DFT results

Calculations on MgHg3Te4 (Pmn21) with r2SCAN+rVV10 yield a Mg-site V_zz of 0.024 ×10²¹ V/m², a η of the EFG at Mg of 0.00, a magnitude of C_Q(Mg) of 0.117 MHz and a position of the highest-frequency peak in the magnesium NQR spectrum of 0.035 MHz.
Calculations on K2PbP4O12 (I-4) with r²SCAN yield a P-site V_zz of -7.98 ×10²¹ V/m² and a η of the EFG at P of 0.62.
Calculations on Zn2(BO3)Cl (R-3c) with r²SCAN yield a Cl-site V_zz of 17.4 ×10²¹ V/m², a η of the EFG at Cl of 0.00, a magnitude of C_Q(Cl) of 34.3 MHz and a position of the highest-frequency peak in the chlorine NQR spectrum of 17.2 MHz.
With r²SCAN, we obtain for Ag3PS3 (C2/c) a P-site V_zz of -9.17 ×10²¹ V/m² and a η of the EFG at P of 0.07.
Calculations on TlYSe2 (P63/mmc) with r2SCAN+rVV10 yield a Tl-site V_zz of -7.37 ×10²¹ V/m², a η of the EFG at Tl of 0.00, an Y-site V_zz of 0.72 ×10²¹ V/m², a η of the EFG at Y of 0.00, a Se-site V_zz of 2.25 ×10²¹ V/m² and a η of the EFG at Se of 0.00.
Calculations on Sc6CoBi2 (P-62m) with r²SCAN yield a Co-site V_zz of 2.55 ×10²¹ V/m², a η of the EFG at Co of 0.00, a magnitude of C_Q(Co) of 25.8 MHz, a position of the highest-frequency peak in the cobalt NQR spectrum of 5.54 MHz, a Bi-site V_zz of -1.73 ×10²¹ V/m² and a η of the EFG at Bi of 0.00.
With r2SCAN+rVV10, we obtain for Sr2Rh3PtBi4 (P-4m2) a Sr-site V_zz of -0.16 ×10²¹ V/m², a η of the EFG at Sr of 0.29, a magnitude of C_Q(Sr) of 1.16 MHz and a position of the highest-frequency peak in the strontium NQR spectrum of 0.192 MHz.
Calculations on K3Cu3Nb2Se8 (C2/c) with r2SCAN+rVV10 yield a Nb-site V_zz of -3.39 ×10²¹ V/m², a η of the EFG at Nb of 0.97, a magnitude of C_Q(Nb) of 26.2 MHz and a position of the highest-frequency peak in the niobium NQR spectrum of 4.02 MHz.
Calculations on Ca3Ce2ZrN6 (C2/m) with r²SCAN yield a Ce-site V_zz of 15.6 ×10²¹ V/m², a η of the EFG at Ce of 0.04, a Zr-site V_zz of 2.47 ×10²¹ V/m², a η of the EFG at Zr of 0.15, a magnitude of C_Q(Zr) of 10.5 MHz and a position of the highest-frequency peak in the zirconium NQR spectrum of 3.14 MHz.
With r²SCAN, we obtain for Mo4GaAlC2 (P-6m2) a Ga-site V_zz of -12.5 ×10²¹ V/m², a η of the EFG at Ga of 0.00, a magnitude of C_Q(Ga) of 51.6 MHz, a position of the highest-frequency peak in the gallium NQR spectrum of 25.8 MHz, an Al-site V_zz of -4.01 ×10²¹ V/m² and a η of the EFG at Al of 0.00.
Calculations on Zr3Ru2Ag (P4/mmm) with r²SCAN yield a Ru-site V_zz of -0.74 ×10²¹ V/m², a η of the EFG at Ru of 0.00, a magnitude of C_Q(Ru) of 8.23 MHz, a position of the highest-frequency peak in the ruthenium NQR spectrum of 2.47 MHz, an Ag-site V_zz of 3.53 ×10²¹ V/m² and a η of the EFG at Ag of 0.00.
With r2SCAN+rVV10, we obtain for BaZnCl4 (Pbcn) a Ba-site V_zz of -3.32 ×10²¹ V/m², a η of the EFG at Ba of 0.75, a magnitude of C_Q(Ba) of 18.9 MHz, a position of the highest-frequency peak in the barium NQR spectrum of 10.3 MHz, a Zn-site V_zz of -1.66 ×10²¹ V/m² and a η of the EFG at Zn of 0.37.